First-principles data

orthorhombic Ga2InPAs2 (space group Imm2)
functional: PET-OMat-S (machine-learned potential)
formation energy: -0.31 eV per atom